DFT results

Task: estimate the harmonic transition-state theory on r2SCAN+rVV10//rev-vdW-DF2 result for the reaction AlF3* → AlF2* + F* on Al-terminated γ-TiAl(110) (remark: the same calculation in rev-vdW-DF2 missed its lab check on barriers; the slab's lower magnetic state isn't used).
Answer: log10 of the forward rate constant in s⁻¹ (200 °C) 4.4, log10 of the forward rate constant in s⁻¹ (300 °C) 5.9, log10 of the forward rate constant in s⁻¹ (400 °C) 7.0, log10 of the backward rate constant in s⁻¹ (300 °C, per site at unit coverages) 10.6 and log10 of the reaction probability per collision from the gas (300 °C) 0.0

Q: What does harmonic transition-state theory on rev-vdW-DF2 give for the reaction C2H5* → C2H4* + H* on Si-terminated CoSi2(111) (remark: this method missed its lab check on barriers; the barrier may be too low, as DFT didn't follow the whole path)?
A: The log10 of the forward rate constant in s⁻¹ (200 °C) is -0.2, the log10 of the forward rate constant in s⁻¹ (300 °C) is 1.9, the log10 of the forward rate constant in s⁻¹ (400 °C) is 3.4 and the log10 of the backward rate constant in s⁻¹ (300 °C, per site at unit coverages) is 6.3.

Task: estimate the harmonic transition-state theory on optB88-vdW//rev-vdW-DF2 result for the WO(OH)Cl2* fragmentation step giving WOCl2* + OH* on an W(110) slab (remark: the same calculation in rev-vdW-DF2 missed its lab check on barriers; further bonds break past the saddle).
Answer: log10 of the forward rate constant in s⁻¹ (200 °C) 4.5, log10 of the forward rate constant in s⁻¹ (300 °C) 5.8, log10 of the forward rate constant in s⁻¹ (400 °C) 6.8 and log10 of the backward rate constant in s⁻¹ (300 °C, per site at unit coverages) 5.5

Task: estimate the harmonic transition-state theory on RPBE//rev-vdW-DF2 result for the surface reaction RuCl2(CO)3* + AlH3* ⟶ RuCl(CO)3* + AlH3Cl* on the Al-terminated RuAl(100) slab (remark: no saddle, as the path falls straight to the products).
Answer: log10 of the forward rate constant in s⁻¹ (200 °C, per site at unit coverages) 8.7, log10 of the forward rate constant in s⁻¹ (300 °C, per site at unit coverages) 9.4, log10 of the forward rate constant in s⁻¹ (400 °C, per site at unit coverages) 9.8 and log10 of the backward rate constant in s⁻¹ (300 °C, per site at unit coverages) 3.5

Q: What does harmonic transition-state theory on optB88-vdW//rev-vdW-DF2 give for the reaction IrO(Cp)* → Ir(Cp)* + O* on Ir(111) (remark: the same calculation in rev-vdW-DF2 missed its lab check on barriers; the barrier may be far too high, as the path may not begin at the reactant's lowest pose)?
A: The log10 of the forward rate constant in s⁻¹ (200 °C) is 8.4, the log10 of the forward rate constant in s⁻¹ (300 °C) is 9.4, the log10 of the forward rate constant in s⁻¹ (400 °C) is 10.2 and the log10 of the backward rate constant in s⁻¹ (300 °C, per site at unit coverages) is 6.1.

Q: What does harmonic transition-state theory on RPBE//rev-vdW-DF2 give for the reaction SiCl2I2* → SiClI2* + Cl* on Si-terminated tetragonal WSi2(112) (remark: an adsorbate has partly split; further bonds break past the saddle)?
A: The log10 of the forward rate constant in s⁻¹ (200 °C) is 4.0, the log10 of the forward rate constant in s⁻¹ (300 °C) is 5.5 and the log10 of the forward rate constant in s⁻¹ (400 °C) is 6.6.

Q: What does harmonic transition-state theory on optB88-vdW//rev-vdW-DF2 give for ScHI2(a) → ScI2(a) + H(a) on Al3Sc(111)-Al/Sc (remark: the same calculation in rev-vdW-DF2 missed its lab check on barriers)?
A: The log10 of the forward rate constant in s⁻¹ (200 °C) is 11.1, the log10 of the forward rate constant in s⁻¹ (300 °C) is 11.5, the log10 of the forward rate constant in s⁻¹ (400 °C) is 11.8 and the log10 of the backward rate constant in s⁻¹ (300 °C, per site at unit coverages) is 11.2.

Q: What does harmonic transition-state theory on RPBE//rev-vdW-DF2 give for the surface reaction H2O* + Cl* → HCl* + OH* on the Ru/Si-terminated (110) surface of CsCl-type RuSi?
A: The log10 of the forward rate constant in s⁻¹ (200 °C, per site at unit coverages) is 9.6, the log10 of the forward rate constant in s⁻¹ (300 °C, per site at unit coverages) is 10.3, the log10 of the forward rate constant in s⁻¹ (400 °C, per site at unit coverages) is 10.8 and the log10 of the backward rate constant in s⁻¹ (300 °C, per site at unit coverages) is 13.1.

Q: What does harmonic transition-state theory on rev-vdW-DF2 give for the reaction CHNH2(a) → CHNH(a) + H(a) on δ-Ni2Si(100), Ni termination, b < a < c axis convention (remark: this method missed its lab check on barriers)?
A: The log10 of the forward rate constant in s⁻¹ (200 °C) is 6.0, the log10 of the forward rate constant in s⁻¹ (300 °C) is 7.3, the log10 of the forward rate constant in s⁻¹ (400 °C) is 8.2 and the log10 of the backward rate constant in s⁻¹ (300 °C, per site at unit coverages) is 4.4.

Q: What does harmonic transition-state theory on rev-vdW-DF2 give for the reaction Ru(tmm)(CO)3* → Ru(CO)3* + tmm* on Ru(0001) precovered with 10.1 O per nm² (1.59 nm² cell, tmm: trimethylenemethane) (remark: this method missed its lab check on clean surfaces' barriers; the barrier may be far too high, as the path may not begin at the reactant's lowest pose; DFT didn't follow the whole path; may be too fast, as any rise to the separated fragments isn't counted)?
A: The log10 of the forward rate constant in s⁻¹ (200 °C) is -4.7, the log10 of the forward rate constant in s⁻¹ (300 °C) is -1.5, the log10 of the forward rate constant in s⁻¹ (400 °C) is 0.8 and the log10 of the reaction probability per collision from the gas (300 °C, if the layer doesn't block it) is -8.3.

Task: estimate the harmonic transition-state theory on RPBE//rev-vdW-DF2 result for the reaction HCHO* → CH2* + O* on Pt(111) (remark: the reactant is unbound in this method, so this means little).
Answer: log10 of the forward rate constant in s⁻¹ (200 °C) -2.4, log10 of the forward rate constant in s⁻¹ (300 °C) 0.4 and log10 of the forward rate constant in s⁻¹ (400 °C) 2.3

Q: What does harmonic transition-state theory on optB88-vdW//rev-vdW-DF2 give for the elementary step cyclo[CH(SiCl3)CHCHCHCH]* ⟶ cyclo[CH(SiCl2)CHCHCHCH]* + Cl* on the Si-terminated (111) facet of TiSi2 in the C54 structure (remark: the same calculation in rev-vdW-DF2 missed its lab check on barriers)?
A: The log10 of the forward rate constant in s⁻¹ (200 °C) is 3.3, the log10 of the forward rate constant in s⁻¹ (300 °C) is 5.3, the log10 of the forward rate constant in s⁻¹ (400 °C) is 6.6, the log10 of the backward rate constant in s⁻¹ (300 °C, per site at unit coverages) is 0.4 and the log10 of the reaction probability per collision from the gas (300 °C) is -6.2.

Task: estimate the harmonic transition-state theory on optB88-vdW//rev-vdW-DF2 result for the dissociation of adsorbed CH3NH2 into adsorbed CH3NH and H on Mo(321) (remark: the same calculation in rev-vdW-DF2 missed its lab check on barriers).
Answer: log10 of the forward rate constant in s⁻¹ (200 °C) 7.0, log10 of the forward rate constant in s⁻¹ (300 °C) 8.0, log10 of the forward rate constant in s⁻¹ (400 °C) 8.7, log10 of the backward rate constant in s⁻¹ (300 °C, per site at unit coverages) -3.8 and log10 of the reaction probability per collision from the gas (300 °C) 0.0

Task: estimate the harmonic transition-state theory on RPBE//rev-vdW-DF2 result for CHNH2_ads → CNH2_ads + H_ads on silicon-terminated Mo3Si(110).
Answer: log10 of the forward rate constant in s⁻¹ (200 °C) 3.2, log10 of the forward rate constant in s⁻¹ (300 °C) 5.0, log10 of the forward rate constant in s⁻¹ (400 °C) 6.3 and log10 of the backward rate constant in s⁻¹ (300 °C, per site at unit coverages) 9.9

Q: What does harmonic transition-state theory on optB88-vdW//rev-vdW-DF2 give for the surface reaction SiHCH3_ads → CH3_ads + SiH_ads on NbSi2(10-12), Si termination (remark: the same calculation in rev-vdW-DF2 missed its lab check on barriers)?
A: The log10 of the forward rate constant in s⁻¹ (200 °C) is 0.9, the log10 of the forward rate constant in s⁻¹ (300 °C) is 2.9, the log10 of the forward rate constant in s⁻¹ (400 °C) is 4.4 and the log10 of the backward rate constant in s⁻¹ (300 °C, per site at unit coverages) is 2.3.

Task: estimate the harmonic transition-state theory on RPBE//rev-vdW-DF2 result for the elementary step Rh(CH3C(CH2)CH3)F5* → RhF5* + CH3C(CH2)CH3* over Al–Rh-terminated RhAl(110) (remark: only an estimate, as no saddle converged).
Answer: log10 of the forward rate constant in s⁻¹ (200 °C) 8.7, log10 of the forward rate constant in s⁻¹ (300 °C) 9.5, log10 of the forward rate constant in s⁻¹ (400 °C) 10.1 and log10 of the backward rate constant in s⁻¹ (300 °C, per site at unit coverages) 3.1

Task: estimate the harmonic transition-state theory on r2SCAN+rVV10//rev-vdW-DF2 result for the reaction of adsorbed HfCl2 with adsorbed H to form adsorbed HfCl and HCl on the Si-terminated (210) surface of HfSi (lattice constants b < c < a) (remark: the same calculation in rev-vdW-DF2 missed its lab check on barriers; freeing the products takes more than this barrier; the saddle is mainly another motion than the bond's breaking; a reactant or product has no intact minimum).
Answer: log10 of the forward rate constant in s⁻¹ (200 °C, per site at unit coverages) -17.0, log10 of the forward rate constant in s⁻¹ (300 °C, per site at unit coverages) -11.5 and log10 of the forward rate constant in s⁻¹ (400 °C, per site at unit coverages) -7.6

Task: estimate the harmonic transition-state theory on optB88-vdW//rev-vdW-DF2 result for the reaction CH3CNC* + O* → CH2CNC* + OH* on the Rh(111) surface (remark: the same calculation in rev-vdW-DF2 missed its lab check on barriers).
Answer: log10 of the forward rate constant in s⁻¹ (200 °C, per site at unit coverages) 1.2, log10 of the forward rate constant in s⁻¹ (300 °C, per site at unit coverages) 3.1, log10 of the forward rate constant in s⁻¹ (400 °C, per site at unit coverages) 4.4 and log10 of the backward rate constant in s⁻¹ (300 °C, per site at unit coverages) 6.8

Q: What does harmonic transition-state theory on RPBE//rev-vdW-DF2 give for the elementary step CHCHCHCHC* → CHCHCHC* + CH* on IrAl(110) with mixed Al/Ir termination?
A: The log10 of the forward rate constant in s⁻¹ (200 °C) is 2.0, the log10 of the forward rate constant in s⁻¹ (300 °C) is 4.0, the log10 of the forward rate constant in s⁻¹ (400 °C) is 5.4 and the log10 of the backward rate constant in s⁻¹ (300 °C, per site at unit coverages) is 3.2.

Task: estimate the harmonic transition-state theory on r2SCAN+rVV10//rev-vdW-DF2 result for the surface reaction Ta(NH3)F2(ads) → Ta(NH2)(HF)F(ads) on N-terminated ε-TaN(10-11) (remark: the same calculation in rev-vdW-DF2 missed its lab check on barriers; only an estimate, as no saddle converged; further bonds break past the saddle).
Answer: log10 of the forward rate constant in s⁻¹ (200 °C) -10.0, log10 of the forward rate constant in s⁻¹ (300 °C) -5.9, log10 of the forward rate constant in s⁻¹ (400 °C) -3.1 and log10 of the backward rate constant in s⁻¹ (300 °C) 4.2

Task: estimate the harmonic transition-state theory on rev-vdW-DF2 result for CH2NH2* → CH2* + NH2* on the Mo/N-terminated β-Mo2N(001) surface (remark: this method missed its lab check on barriers; the program warned about an electronic state).
Answer: log10 of the forward rate constant in s⁻¹ (200 °C) 2.1, log10 of the forward rate constant in s⁻¹ (300 °C) 4.1, log10 of the forward rate constant in s⁻¹ (400 °C) 5.5 and log10 of the backward rate constant in s⁻¹ (300 °C, per site at unit coverages) -2.3

Task: estimate the harmonic transition-state theory on rev-vdW-DF2 result for the reaction Co(C2H5)Cl* + H* → CoCl* + C2H6* on the Co(0001) surface (remark: this method missed its lab check on barriers; the saddle is only one stage's, and another may be higher; DFT didn't follow the whole path).
Answer: log10 of the forward rate constant in s⁻¹ (200 °C, per site at unit coverages) 5.8, log10 of the forward rate constant in s⁻¹ (300 °C, per site at unit coverages) 7.2, log10 of the forward rate constant in s⁻¹ (400 °C, per site at unit coverages) 8.2 and log10 of the backward rate constant in s⁻¹ (300 °C, per site at unit coverages) 8.0

Q: What does harmonic transition-state theory on RPBE//rev-vdW-DF2 give for the dissociation of adsorbed CF2C(O)CCO into adsorbed CFC(O)CCO and F on Cu(111)?
A: The log10 of the forward rate constant in s⁻¹ (200 °C) is 5.9, the log10 of the forward rate constant in s⁻¹ (300 °C) is 7.2, the log10 of the forward rate constant in s⁻¹ (400 °C) is 8.1 and the log10 of the backward rate constant in s⁻¹ (300 °C, per site at unit coverages) is 6.6.

Q: What does harmonic transition-state theory on optB88-vdW//rev-vdW-DF2 give for the surface reaction TaI5* + Al* → TaI4* + AlI* on the Al-terminated Al3Ta(110) surface (remark: the same calculation in rev-vdW-DF2 missed its lab check on barriers; close to its periodic image, so may depend on the cell's size)?
A: The log10 of the forward rate constant in s⁻¹ (200 °C, per site at unit coverages) is 11.9, the log10 of the forward rate constant in s⁻¹ (300 °C, per site at unit coverages) is 11.9 and the log10 of the forward rate constant in s⁻¹ (400 °C, per site at unit coverages) is 12.0.

Q: What does harmonic transition-state theory on optB88-vdW//rev-vdW-DF2 give for NH2_ads → NH_ads + H_ads on silicon-terminated NiSi2(111) (remark: the same calculation in rev-vdW-DF2 missed its lab check on barriers)?
A: The log10 of the forward rate constant in s⁻¹ (200 °C) is -3.8, the log10 of the forward rate constant in s⁻¹ (300 °C) is -1.1, the log10 of the forward rate constant in s⁻¹ (400 °C) is 0.9 and the log10 of the backward rate constant in s⁻¹ (300 °C, per site at unit coverages) is 6.3.

Task: estimate the harmonic transition-state theory on optB88-vdW//rev-vdW-DF2 result for the reaction Ni(CH2CHCH2)(Cp)* → Ni(CH2CHCH)(Cp)* + H* on Ni/Si-terminated NiSi(111) (remark: the same calculation in rev-vdW-DF2 missed its lab check on barriers).
Answer: log10 of the forward rate constant in s⁻¹ (200 °C) -0.5, log10 of the forward rate constant in s⁻¹ (300 °C) 1.9, log10 of the forward rate constant in s⁻¹ (400 °C) 3.6, log10 of the backward rate constant in s⁻¹ (300 °C, per site at unit coverages) -12.2 and log10 of the reaction probability per collision from the gas (300 °C) -0.1

Q: What does harmonic transition-state theory on optB88-vdW//rev-vdW-DF2 give for SiHF* dissociation to SiH* + F* on Si-terminated IrSi(011) (cell axes ordered b < a < c) (remark: the same calculation in rev-vdW-DF2 missed its lab check on barriers)?
A: The log10 of the forward rate constant in s⁻¹ (200 °C) is 8.6, the log10 of the forward rate constant in s⁻¹ (300 °C) is 9.3, the log10 of the forward rate constant in s⁻¹ (400 °C) is 9.7 and the log10 of the backward rate constant in s⁻¹ (300 °C, per site at unit coverages) is 9.6.

Task: estimate the harmonic transition-state theory on rev-vdW-DF2 result for the fragmentation of a C6 chain adsorbed on Al/Ni-terminated NiAl(110) into surface-bound CCCC and C2 (chain-C6: a chain of bare carbon atoms) (remark: this method missed its lab check on barriers).
Answer: log10 of the forward rate constant in s⁻¹ (200 °C) -0.5, log10 of the forward rate constant in s⁻¹ (300 °C) 1.5, log10 of the forward rate constant in s⁻¹ (400 °C) 3.0 and log10 of the backward rate constant in s⁻¹ (300 °C, per site at unit coverages) 4.3

Q: What does harmonic transition-state theory on rev-vdW-DF2 give for the surface reaction SiH3OCH3_ads → CH3O_ads + SiH3_ads on TaSi2(10-12), Si termination (remark: this method missed its lab check on barriers)?
A: The log10 of the forward rate constant in s⁻¹ (200 °C) is 10.9, the log10 of the forward rate constant in s⁻¹ (300 °C) is 11.1, the log10 of the forward rate constant in s⁻¹ (400 °C) is 11.3, the log10 of the backward rate constant in s⁻¹ (300 °C, per site at unit coverages) is 8.1 and the log10 of the reaction probability per collision from the gas (300 °C) is 0.0.

Q: What does harmonic transition-state theory on optB88-vdW//rev-vdW-DF2 give for the reaction Pt(cyclo[C(CH2)CHCHCHCH])* → Pt* + cyclo[C(CH2)CHCHCHCH]* on Si-terminated PtSi(011) (axes b < a < c) (remark: the same calculation in rev-vdW-DF2 missed its lab check on barriers; the saddle has no imaginary mode on a rigid slab)?
A: The log10 of the forward rate constant in s⁻¹ (200 °C) is 7.3, the log10 of the forward rate constant in s⁻¹ (300 °C) is 8.2, the log10 of the forward rate constant in s⁻¹ (400 °C) is 8.9 and the log10 of the backward rate constant in s⁻¹ (300 °C, per site at unit coverages) is 12.3.